Simulation summary

r2SCAN run on orthorhombic Au1 Ca1 In2 (No. 63) finished: d_NN(Au–In) = 2.83 angstrom, d_NN(Ca–Au) = 3.11 angstrom
r2SCAN run on monoclinic Al2 Pt8 Sb1 (No. 12) finished: d_NN(Pt–Al) = 2.55 angstrom, d_NN(Pt–Sb) = 2.59 angstrom
r²SCAN+rVV10 run on monoclinic Ag1 Sc1 Sr1 Te3 (No. 12) finished: d_NN(Ag–Te) = 2.80 angstrom, d_NN(Sc–Te) = 2.93 angstrom, d_NN(Sr–Te) = 3.25 angstrom
r²SCAN+U run on monoclinic Ba2 H1 O9 V3 (No. 11) finished: d_NN(O–H) = 0.99 angstrom, d_NN(V–O) = 1.67 angstrom, d_NN(Ba–O) = 2.71 angstrom
r²SCAN+rVV10 run on Pb6SeS5 (C2/m) finished: d_NN(Pb–S) = 2.93 angstrom, d_NN(Pb–Se) = 3.03 angstrom
r2SCAN run on orthorhombic Co3 Ga8 Pt2 (No. 65) finished: d_NN(Co–Ga) = 2.41 angstrom, d_NN(Pt–Ga) = 2.51 angstrom
r²SCAN+rVV10 run on tetragonal Br2 In2 O5 Sr3 (No. 139) finished: d_NN(In–O) = 2.06 angstrom, d_NN(Sr–O) = 2.57 angstrom, d_NN(In–Br) = 3.07 angstrom
r2SCAN run on orthorhombic Ir2 Pd1 Zn8 (No. 65) finished: d_NN(Ir–Zn) = 2.45 angstrom, d_NN(Pd–Zn) = 2.49 angstrom, distance between nearest zinc atoms = 2.59 angstrom